[HSE06 on r2SCAN geometries] amorphous InGaZnO4 of low density (4.75 g/cm³), Ga atom (neighbours O at 1.83, 1.86 and 1.91 Å; nearest metal Ga at 3.18 Å; 2.68 Å from the defect) with the most spin in its sphere at an O vacancy holding one H (charge 0; as H on metal; the missing O was bonded to 2 Ga and 1 Zn; nearest metals Zn at 1.7 Å, Ga at 1.7 Å, Ga at 2.7 Å, Ga at 3.6 Å and In at 3.8 Å) (remark: a learned potential made the glass; it may ionize in a larger cell; this form is never the stable one in HSE06): net s spin on the atom (in its PAW sphere) = 0.101 electrons, net p spin on the atom (in its PAW sphere) = 0.079 electrons, net d spin on the atom (in its PAW sphere) = 0.010 electrons